Simulation summary

compound; space group; case; method; remark; substitutional energy [eV]
wurtzite CdTe; -; Zn(Cd) defect, 1 in 18; N12; doubtful: it includes the strain energy of another functional's geometry; 0.03
PdAl; P213; Cu(Al) defect, 1 in 16; r²SCAN; -; 1.75
ZrNi2Si2; I4/mmm; Ta(Zr) defect, 1 in 5; PBEsol; -; 1.66
RhCoAl2; Fm-3m; Ru(Co) defect, 1 in 8; mBEEF; doubtful: it includes the strain energy of another functional's geometry; -0.77
SrCuGa2Al; I-4m2; Si(Ga) defect, 1 in 10; r²SCAN; -; -0.07
Cu2ZnSnS4; I-4; Au(Sn) defect, 1 in 4; HSE06; doubtful: it includes the strain energy of another functional's geometry; 3.41
phi-AgIn2; I4/mcm; Ni substituting for In, 1 in 16; MACE-MPA-0 (machine-learned potential); -; 0.50
Mg3Zr4; P63/m; Al(Mg) defect, 1 in 12; LDA; doubtful: it includes the strain energy of another functional's geometry; -0.64
UPS; P4/nmm; N substituting for S, 1 in 8; LDA; -; 1.01
Cd2HgZn3Se6; Cm; Cl(Se) defect (next to 1 Cd, 2 Hg and 1 Zn), 1 in 18; HSE06; -; 0.70
zircon-type LuVO4; I41/amd; Pb(Lu) defect, 1 in 6; LDA; doubtful: it includes the strain energy of another functional's geometry; 8.12
Sr2Ir3AuGa4; C222; Ge(Ga) defect (site 1 of 3), 1 in 12; PBEsol; -; -0.03
Rh5AuIn4; P4/mmm; Pd substituting for Rh (next to 8 In and 6 Rh), 1 in 20; PET-MAD-S 1.6 (machine-learned potential); -; -0.17
chalcopyrite AgInSe2; I-42d; Nb substituting for In, 1 in 8; PBEsol; -; 1.12
HfSnS2Se2; C2/m; Br(S) defect (next to 3 Sn), 1 in 8; r2SCAN+D3(BJ); -; -0.01
La2Sc; R32; Sr substituting for La (next to 6 La and 6 Sc), 1 in 16; HSE06; -; 0.64
Th5Pb3; P63/mcm; Mg(Pb) defect, 1 in 12; PBEsol; -; 1.70
CaAuAs; P31m; S(As) defect (next to 3 Au and 6 Ca), 1 in 9; HSE06; doubtful: it includes the strain energy of another functional's geometry; -0.14
Pt4NiCu11; Fmmm; Mg(Cu) defect (site 5 of 5), 1 in 22; r2SCAN+SOC; doubtful: it includes the strain energy of another functional's geometry; -0.91
ordered Cd0.25Zn0.75Te; R3m; In(Cd) defect, 1 in 4; optB88-vdW; doubtful: it includes the strain energy of another functional's geometry; 0.79
Pd5Sn2; C2/c; In(Sn) defect, 1 in 8; HSE06; -; 0.18
Ba4Mg3Ag; P4/mmm; Pb(Mg) defect (14-fold site), 1 in 12; HSE06; doubtful; -1.37
MgCd2Zn4S7; Cm; Cl substituting for S (site 6 of 7), 1 in 14; LDA; doubtful: it includes the strain energy of another functional's geometry; 1.13
Ti2WC2; R3m; Nb substituting for Ti (3-fold site), 1 in 14; r2SCAN+SOC; doubtful: it includes the strain energy of another functional's geometry; 0.39
Pd3Au4Bi; I4/mmm; Pt(Pd) defect (next to 8 Au and 4 Pd), 1 in 15; MACE-MPA-0 (machine-learned potential); -; 0.32
ZrTaNb4N6; P3m1; W(Nb) defect (site 4 of 4), 1 in 16; r²SCAN; -; 2.31
Sr3Au4Cu2; C2/m; Mn(Cu) defect, 1 in 6; HSE06; -; 0.37
CrFe2AlB4; Pmmm; Ga(Al) defect, 1 in 4; HSE06; doubtful: it includes the strain energy of another functional's geometry; 0.81
FeIrO4; I41md; Co substituting for Fe, 1 in 4; r2SCAN+rVV10; doubtful: the cells may be in different spin or electronic states, so their differences needn't come from the stated change; 0.56
La5Ru2Ga; Fmmm; Zn(Ga) defect, 1 in 4; PBEsol; -; 0.70
infinite-layer CaCuO2; -; S(O) defect, 1 in 16; optPBE-vdW; doubtful: it includes the strain energy of another functional's geometry; 3.00
scheelite-type BaWO4; I41/a; Ag substituting for W, 1 in 8; r²SCAN; -; 14.86